BeCuAuSiSe₄ (space group I4̄) was studied in DFT (LDA) (remark: doubtful: it includes the strain energy of another functional's geometry), where its energy relative to the composition-weighted average of BeCu₂SiSe₄ and BeAu₂SiSe₄ in their I4̄2m forms equals 7.086 meV/atom.